Simulation summary

Crystal & Space group & System & Functional & Remark & Result & experiment \\
\hline
orthorhombic CrCu$_5$ & Cmmm, #65 & - & DFT-HSE06 & not the ground state & density of states within about 0.2 eV of the Fermi energy 0.250 states/eV per atom; spin polarisation of the electronic states near the Fermi level -17.41 %; largest on-site spin moment 3.917 μ_B & - \\
monoclinic Sr$_4$O$_2$I$_3$Br & Cm, #8 & - & r2SCAN+D3(BJ) & doubtful: it includes the strain energy of another functional's geometry & heat of formation -2.64 eV per atom & - \\
tetragonal Ni$_2$PdSn & P4/mmm, #123 & - & DFT-r2SCAN & - & volume per atom 13.8 Å3/atom & - \\
zincblende ZnS & F-43m, #216 & applied [110]–[001] shear of +6.75% & r2SCAN+D3(BJ)-ATM & - & theoretical minimum direct energy gap 2.500 eV & unstrained ZnS (cubic, F-43m): band gap = 3.68 eV (298 K) \\